Simulation summary

the gas-phase dissociative ionization e⁻ + BMe3(OH2) → BMe2(OH2)⁺ + CH3 + 2 e⁻ by CCSD(T)//ωB97X-D3(BJ) (remark: not checked against measurements) => 0 K thermochemical threshold energy 8.91 eV
surface step WCl<sub>6</sub>* + Al* → WCl<sub>5</sub>* + AlCl* on the (110) face of tungsten by harmonic transition-state theory on optB88-vdW//rev-vdW-DF2 (remark: the same calculation in rev-vdW-DF2 missed its lab check on barriers; the saddle is mainly another motion than the bond's breaking; further bonds break past the saddle) => log10 of the reverse rate constant in s⁻¹ at 300 °C, per site at unit coverages -18.9
reaction Ru(EtCp)2* → Ru(EtCp)* + (EtCp)* on Ru(0001) precovered with 3.8 NH per nm², supercell area of 1.59 nm² by optB88-vdW//rev-vdW-DF2 (remark: the same calculation in rev-vdW-DF2 missed its lab check on clean surfaces' barriers; a lower path, on which other bonds change too, may exist; the path may rise further; only an estimate, as no saddle converged) => forward activation barrier from the adsorbed reactant 1.97 eV, E<sub>TS</sub> − E(gas-phase reactant) 0.92 eV
trimethyl(pyrrolidino)silane adsorbed on bare β-Mo2N(001), coverage 0.69 per nm², intact by r²SCAN+rVV10 (remark: the surface is metastable, as it has a lower form) => distortion energy of the surface on adsorption 0.16 eV, E<sub>def</sub>(adsorbate) 0.39 eV, adsorbate-slab interaction energy, excluding deformation energies -2.19 eV, E<sub>ads</sub>,nl (nonlocal dispersion part of the adsorption energy) -0.86 eV
intermediate of the gas-phase ligand exchange Ru(Me-amd)2(CO)2 + BH3 → RuH(Me-amd)(CO)2 + BH2N(C(CH3)(NCH3))(CH3), singlet, with both the old and the new bonds; Me-amd: N,N'-dimethylacetamidinate by PW6B95-D3(BJ)//ωB97X-D3(BJ) (remark: not checked against measurements) => H(298 K) − ΣH(free reactants, 298 K) -196.4 kJ/mol
wurtzite GaN, H interstitial (H<sub>i</sub>), q = +1, C3v by PBEsol at r²SCAN's lattice => bond length r(H–N) in the defect centre 1.023 angstrom
gaseous AlH(iPr), name: hydrido(isopropyl)aluminium by binary-encounter-Bethe (BEB) theory on Hartree-Fock orbitals with an ωB97M-V threshold (remark: not checked against measurements) => ionization rate constant K<sub>iz</sub> for Maxwellian electrons at T<sub>e</sub> = 2 eV 8.9e-16 m³/s, ionization rate constant K<sub>iz</sub> for Maxwellian electrons at T<sub>e</sub> = 3 eV 4.7e-15 m³/s, ionization rate constant K<sub>iz</sub> for Maxwellian electrons at T<sub>e</sub> = 5 eV 2.3e-14 m³/s, ionization rate constant K<sub>iz</sub> for Maxwellian electrons at T<sub>e</sub> = 10 eV 9.9e-14 m³/s
bare non-crystalline InGaZnO<sub>4</sub>, C atom (in CF; bonded to F, and to O and Ga of the surface) of reacted CF2 (split into CF (on Ga and O) and F (on Ga and Zn)), at a coverage of 0.86/nm² by r²SCAN ΔSCF on r²SCAN+rVV10 geometries (remark: its lab check passed, but had no case like this; one small patch, and a learned potential made the glass; other products may be lower; less sure, as electrons probably drifted into a level that the hole pulls down) => carbon 1s ionisation energy referred to the adsorbate-free surface's vacuum level after calibration against a single measured line 295.04 eV
a Si dangling bond (backed by two O and one Si) near the interface of SiO2 on Si(001) (model 2), 0.9 Å into the amorphous SiO2 from interface 1, total charge 0, reaction: Si• + HF → Si-F + H by r²SCAN+rVV10 (remark: one path at one site in one model; a route with other bond changes is lower; the released atom ends up bonded, not free; an end point may not be fully relaxed; more than one step, with one saddle converged; not checked against measurements) => energy of the transition state with respect to the neutral dangling bond plus free HF 0.48 eV
TiN(100) surface without adsorbates, reaction Ru(dmbd)(CO)3 → Ru(dmbd)(CO)2* + CO* (dissociative adsorption; dmbd = 2,3-dimethylbutadiene), 1.16 nm² supercell by rev-vdW-DF2//r²SCAN+rVV10 (remark: not checked against measurements) => reactant adsorption energy (negative if bound) -1.26 eV
Ti<sub>2</sub>N in P4<sub>2</sub>/mnm, Si diffusion by exchange with a vacancy, substitutional on the Ti site, paired with a Ti vacancy, chemical potentials limited by the elemental phases or spontaneous vacancy formation, competing compounds neglected by r2SCAN meta-GGA (remark: this method missed its lab check; diffusion in real samples may be far faster) => Ti-rich activation energy for diffusion via equilibrium vacancies 5.59 eV, N-rich activation energy for diffusion via equilibrium vacancies 3.39 eV
amorphous SiO<sub>2</sub> after drying, with 1.4 free OH/nm² and exposed, strained Si centers, N atom (in C2H6N; bonded to 2 C, and to Si of the surface) of reacted Ta(NMe2)5 (split into C8H24N4Ta (on O) and C2H6N (on Si)), at a coverage of 0.69/nm² by r²SCAN+rVV10 (remark: one small patch, and a learned potential made the glass; the surface is metastable, as it has a lower form; other products may be lower) => nitrogen–carbon bond length 1.45 angstrom, bond length between adsorbate N and surface Si 1.69 angstrom, perpendicular height above the outermost heavy atom of the adsorbate-free substrate 0.1 angstrom
H2O2 adsorbed on amorphous Si3N4 with 4.3 NH2 and 4.3 NH per nm², coverage 0.86 per nm², intact by r²SCAN+rVV10 (remark: one small patch, and a learned potential made the glass; the surface is metastable, as it has a lower form) => d<sub>min</sub>(H···N) for O-H···N hydrogen bonds donated by the adsorbate 1.73 angstrom, largest change in O–H bond distance upon adsorption 0.040 angstrom, largest change in oxygen-oxygen bond length on adsorption 0.004 angstrom
interstitial oxygen in amorphous indium gallium zinc oxide (In:Ga:Zn = 10:1:1), site-averaged by HSE06 (relaxed in HSE06) (remark: a learned potential made the glass; not checked against measurements, and a related check on crystals missed; the RPA puts such levels lower in energy) => (−2/0) CTL below the CBM 0.62 eV
5-coordinate surface site on α-AlF<sub>3</sub>(01-12), reaction Al* + 3 F* + Hhfac(g) → Al vacancy + AlF2(hfac)(g) + HF(g) at a top Al atom (originally bonded to 5 F), 1.92 nm² supercell by r²SCAN+rVV10 (remark: this method missed its lab check on which materials etch) => energy of the overall reaction per atom removed 4.75 eV
HF adsorbed on a free sheet of graphene, coverage 0.77 per nm², intact by RPBE-D3//r²SCAN+rVV10 (remark: not checked against measurements) => adsorption energy, negative when adsorption is favourable -0.16 eV
reaction CoCp(CO)2* + H* → Co(CO)2* + CpH* on Si-terminated CoSi2(111) by harmonic transition-state theory on rev-vdW-DF2 (remark: this method missed its lab check on barriers; DFT didn't follow the whole path) => log10 of the forward rate constant in s⁻¹ at 200 °C, per site at unit coverages -0.9, log10 of the forward rate constant in s⁻¹ at 300 °C, per site at unit coverages 1.5, log10 of the forward rate constant in s⁻¹ at 400 °C, per site at unit coverages 3.2, log10 of the reverse rate constant in s⁻¹ at 300 °C, per site at unit coverages -6.3
randomly deposited and annealed nitrogen on BCC Mo(100) (surface density 8.2 atoms/nm²), averaged over 2 independent structures, in-plane cell area 159 Å² by r2SCAN meta-GGA (remark: the bare face reconstructs in this cell) => mean Mo–N bond distance across the interface between added atoms and substrate 2.16 angstrom
Ni(CH<sub>2</sub>CHCH<sub>2</sub>)(ads) → Ni(CH<sub>2</sub>CCH<sub>2</sub>)(ads) + H(ads) on Ni-terminated δ-Ni<sub>2</sub>Si(100) (axes b < a < c) by rev-vdW-DF2 (remark: the barrier may be too low, as DFT didn't follow the whole path) => r(C···H) of the scissile bond in the transition structure 2.46 angstrom, magnitude of the TS imaginary frequency with the slab atoms held fixed 270 cm^-1, q<sub>Bader</sub>(ads) at the TS -0.45 e, ZPE difference between transition state and initial state -0.17 eV
loss of one H atom from adsorbed CHCHCCCH<sub>2</sub>CHC to the Ir(111) surface, leaving CCHCH<sub>2</sub>CCCHC* and H* by optB88-vdW//rev-vdW-DF2 (remark: the same calculation in rev-vdW-DF2 missed its lab check) => forward activation barrier from the adsorbed reactant 0.91 eV
abstraction saddle point of the gas-phase reaction PtCl2(CO)2 + CH3 → PtCl(CO)2 + CH3Cl, doublet-state reaction by ωB97X-D3(BJ) => interatomic distance R(Pt-Cl) of the cleaving bond 2.42 angstrom, Mayer bond index of the breaking Pt···Cl bond 0.61, incipient C–Cl bond distance 2.23 angstrom, MBO(C···Cl) for the bond being formed 0.35
amorphous MoO<sub>3</sub> slab with a surface OH density of 4.1 per nm², modeling the native oxide on molybdenum, reaction RuO4 → RuO4 (which only trades O with the surface, and is left with no bond to it), 10 Pa gas pressure, 1.46 nm² cell by transition-state theory on rev-vdW-DF2//r²SCAN+rVV10 (remark: this method missed its lab check on sticking probabilities; an upper limit; from a constrained structure, not a true saddle; one patch of a glass that a learned potential made; with estimated vibrations) => activation energy of the reaction from the adsorbed state, from the local Arrhenius slope at 250 °C 1.02 eV, log10 of the surface reaction rate constant relative to the adsorbed state, k in s⁻¹, T = 250 °C 3.4, log10 of forward reaction events per site per second at 250 °C, disregarding the reverse reaction -5.7
In2O3 (Ia-3) with Hf on 3.12% of the In sites (9.5×10²⁰ cm⁻³), periodic array of neutral dopants, site beside 6 O, at the undoped r2SCAN lattice, site symmetry 2, no spin-orbit coupling by LAK on r²SCAN geometries (remark: not checked against measurements; another form is close in energy, and other methods may prefer it) => rigid-band E<sub>F</sub> − E<sub>CBM</sub> of the pure host at equal electron concentration 1.172 eV, D(E<sub>F</sub>) for rigid bands of the pure host at matched electron density 1.6e+21 per eV per cm³
sinoite (Si<sub>2</sub>N<sub>2</sub>O), Na interstitial (Na<sub>i</sub>), at the energy minimum of the migration path by r2SCAN meta-GGA (remark: not checked against measurements) => lowest of the three principal elastic dipole components, charge +1, Fermi level pinned to the VBM (positive = lattice dilation) -1.5 eV, intermediate principal value of the elastic dipole tensor (positive = expansive) for charge state +1, Fermi level at the VBM -1.3 eV, largest principal value of the elastic dipole tensor in charge state +1 with the Fermi level at the VBM (positive for lattice expansion) 1.6 eV